formula, theory, remark, result, experiment
cubic CdTe(100) grown on tetragonal LaOBr(001), r2SCAN+rVV10 with HSE06 band edges, -, VBO (CdTe − LaOBr) 2.78 eV; CBO (CdTe − LaOBr) -0.951 eV, -
tetragonal SrTiN₂(001) grown on cubic ZnSe(110), r2SCAN+rVV10 with HSE06 band edges, -, VBO (SrTiN₂ − ZnSe) 0.444 eV; CBO (SrTiN₂ − ZnSe) 0.0192 eV, -
P63/mmc MoS2(0001) on P4/nmm SnO(001), r2SCAN+rVV10 with HSE06 band edges, -, VBO (MoS₂ − SnO) -1.01 eV; CBO (MoS₂ − SnO) 0.189 eV, -
P-3m1 CaMg2N2(0001) on Fd-3m Si(111), r2SCAN+rVV10 with HSE06 band edges, -, VBO (CaMg₂N₂ − Si) -0.0403 eV; CBO (CaMg₂N₂ − Si) 2.15 eV, -
SiC(110) (F4̄3m) grown on tetragonal HfO₂(100), r2SCAN+rVV10 with HSE06 band edges, -, VBO (SiC − HfO₂) 3.00 eV; CBO (SiC − HfO₂) -1.08 eV, "the interface of HfO2 with SiC (4H): conduction band offset 1.1 eV (HfO2's edge is the higher); the interface of SiC with HfO2 (amorphous): valence band offset 1.74 eV (in size, film, approximate)"
cubic BaO(100) grown on cubic CaO(100), r2SCAN+rVV10 with HSE06 band edges, -, VBO (BaO − CaO) 1.14 eV; CBO (BaO − CaO) -0.941 eV, -
cubic CoAl₂O₄(110) grown on cubic ZnSe(110), r2SCAN+rVV10 with HSE06 band edges, -, VBO (CoAl₂O₄ − ZnSe) -1.19 eV; CBO (CoAl₂O₄ − ZnSe) 1.56 eV, -
"Fm-3m SrO(100) on P63mc CdSe(10-10), fit 2", r2SCAN+rVV10 with HSE06 band edges, -, VBO (SrO − CdSe) -0.516 eV; CBO (SrO − CdSe) 2.80 eV, -
monoclinic Ga₂O₃(100) grown on tetragonal InGaAs₂(001) [zincblende (100)], r2SCAN+rVV10 with HSE06 band edges, -, VBO (Ga₂O₃ − InGaAs₂) -3.60 eV; CBO (Ga₂O₃ − InGaAs₂) 0.00517 eV, -
"tetragonal K₂PdCl₄(001) grown on tetragonal CuGaTe₂(110), fit 2", r2SCAN+rVV10 with HSE06 band edges, -, VBO (K₂PdCl₄ − CuGaTe₂) -1.42 eV; CBO (K₂PdCl₄ − CuGaTe₂) 0.425 eV, -
cubic CaO(100) grown on rhombohedral YOF(0001), r2SCAN+rVV10 with HSE06 band edges, -, VBO (CaO − YOF) 1.77 eV; CBO (CaO − YOF) 0.421 eV, -
cubic PbSe(110) grown on cubic DyNiSb(110), r2SCAN+rVV10 with HSE06 band edges, 4f levels left out, VBO (PbSe − DyNiSb) -0.686 eV; CBO (PbSe − DyNiSb) -0.808 eV, -
cubic BeS(110) grown on cubic AgCl(110), r2SCAN+rVV10 with HSE06 band edges, -, VBO (BeS − AgCl) 0.254 eV; CBO (BeS − AgCl) 1.97 eV, -
trigonal CaMg₂Bi₂(101̄1) grown on tetragonal AgInTe₂(001), r2SCAN+rVV10 with HSE06 band edges, -, VBO (CaMg₂Bi₂ − AgInTe₂) 0.768 eV; CBO (CaMg₂Bi₂ − AgInTe₂) 0.541 eV, -
cubic Gd₃Ga₅O₁₂(110) grown on cubic InP(110), r2SCAN+rVV10 with HSE06 band edges, 4f levels left out, VBO (Gd₃Ga₅O₁₂ − InP) -2.34 eV; CBO (Gd₃Ga₅O₁₂ − InP) 1.48 eV, -
tetragonal BaHfN₂(001) grown on orthorhombic Cs₂Se₃(010), r2SCAN+rVV10 with HSE06 band edges, -, VBO (BaHfN₂ − Cs₂Se₃) 0.955 eV; CBO (BaHfN₂ − Cs₂Se₃) 1.46 eV, -